Q: What does r²SCAN give for WSi2C3 (Imm2) (+1.5% uniaxial strain along [001])?
A: The volume per atom is 11.3 Å³/atom.

Task: estimate the HSE06 result for Pd4InGa3Sn4 (P-43m).
Answer: electronic density of states near the Fermi level (within about 0.4 eV) 0.319 states/eV per atom, highest Γ-point phonon frequency of the simulation cell 187.6 cm-1 and enthalpy of mixing ΔH_mix from the F-43m end members PdInSn and PdGaSn 6.821 meV atom⁻¹

Q: What does PBEsol give for Ag2CaSiSSe3 (Cm)?
A: The E_f is -0.69 eV/atom.

Task: estimate the HSE06 result for KLiTa2O6 (Pmm2).
Answer: calculated min. direct gap 3.781 eV

Task: estimate the MACE-MPA-0 (machine-learned potential) result for NiGaGe (P4/nmm).
Answer: lowest zone-centre optic mode frequency (negative when imaginary) 92.57 cm-1

Q: What does BEEF-vdW give for AgGa2AsSe2 (I-4m2)?
A: The volume per atom is 25.8 Å³/atom.

Task: estimate the r²SCAN result for Cu3Sb (I4/mmm).
Answer: volume per atom 14.5 Å³/atom

Task: estimate the TM result for Zr2SiP3 (P-4m2).
Answer: electronic density of states near the Fermi level (within about 0.2 eV) 0.263 states/eV per atom